Computed values

Calculations on the (001) surface of Ag4Cu (#15) (4.6 Å thick) with DFT (LDA) (remark: doubtful: it includes the strain energy of another functional's geometry) yield a surface energy of 1.42 J/m².